Calculated properties

Task: estimate the PBE0-D3(BJ) on r2SCAN+rVV10 geometries result for one CO2 molecule in low-density amorphous form of SiO2 (at one cell's bottleneck, in a ring of 9 Si and 9 O atoms, centred 2.34 Å from the nearest atom of the undisturbed glass, closest contact C to O 2.56 Å) (remark: not checked against measurements; the glass is a bond-switching model).
Answer: percolation barrier for permeation through the glass, measured from the free gas 0.46 eV and Ea for diffusion (highest transition state on the easiest route through the glass vs. the most stable site) 0.83 eV

Task: estimate the r2SCAN+rVV10 result for one N2 molecule in non-crystalline SiBCN with 8 atom % H (represented by Si28B24N54C8H10) (remark: not checked against measurements; the glass is a bond-switching model; for the intact gas, which may also react with the glass; in some cells what the saddle joins is unconfirmed, or the top is approximate, as no saddle converged, or counted from a lower form of the glass).
Answer: median permeation barrier over 5 cells (highest point on the lowest-barrier path through the glass, relative to the free gas) 1.29 eV and ZPE-corrected permeation barrier (highest point on the lowest-barrier path through the glass, relative to the free gas, median of 5 cells) 1.35 eV